First-principles data

a shorted capacitor of polar (Pca21) Hf0.5Zr0.5O2 (001) between Ti-ended TiN(111) electrodes (8 cation planes thick, ordered alloy, rock-salt TiN strained to fit the film, abrupt single-domain model, polarization counted from cubic fluorite, with 1/2 H added for each outermost cation at its top interface, polarized away from the top interface) was studied in HSE06 band edges on the r²SCAN+rVV10 line-up (remark: this method missed its lab check; the film became distorted at an interface), where its electron barrier (interface that the polarization points away from) equals 1.43 eV, its electron barrier (interface that the polarization points toward) equals 0.83 eV, its hole barrier (interface that the polarization points away from) equals 4.31 eV and its hole barrier (interface that the polarization points toward) equals 4.91 eV. a shorted capacitor of wurtzite AlN (0001) between TiC(110) electrodes (8 cation planes thick, rock-salt TiC strained to fit the film, single domain) was studied in HSE06 band edges on the r²SCAN+rVV10 line-up (remark: this method missed its lab check; an electrode reconstructed; an interface reacted), where its electron barrier (interface that the polarization points away from) equals 2.74 eV, its electron barrier (interface that the polarization points toward) equals 2.32 eV, its hole barrier (interface that the polarization points away from) equals 2.92 eV and its hole barrier (interface that the polarization points toward) equals 3.34 eV. Within TASK on r²SCAN+rVV10 geometries, FE PbZr0.5Ti0.5O3 (tetragonal, P4mm, (001) orientation) between the Rh-terminated faces of two RhAl(001) electrodes shorted together (16 cation planes thick, ending in (Zr,Ti)O2 below and PbO above, ordered alloy, CsCl-type RhAl strained to fit the film, abrupt single-domain model, polarized toward the top interface) (remark: the same calculation in HSE06 missed its lab check; the electrode is strained by up to 5.2%) is found to have an electron barrier (interface that the polarization points away from) of 1.81 eV, an electron barrier (interface that the polarization points toward) of 1.25 eV, a hole barrier (interface that the polarization points away from) of 1.61 eV and a hole barrier (interface that the polarization points toward) of 2.17 eV. Within PBEsol on r²SCAN+rVV10 geometries, a shorted capacitor of polar (Pca21) Hf0.5Zr0.5O2 (111) between Ru(0001) electrodes (6 cation planes thick, ordered alloy, hcp Ru strained to fit the film, abrupt single-domain model, polarization counted from cubic fluorite, with Al in place of the metal of the electrode's first plane at its top interface, polarized away from the top interface) (remark: the same calculation in HSE06 missed its lab check) is found to have an electron barrier (interface that the polarization points away from) of 0.93 eV, an electron barrier (interface that the polarization points toward) of 1.74 eV, a hole barrier (interface that the polarization points away from) of 3.09 eV and a hole barrier (interface that the polarization points toward) of 2.28 eV.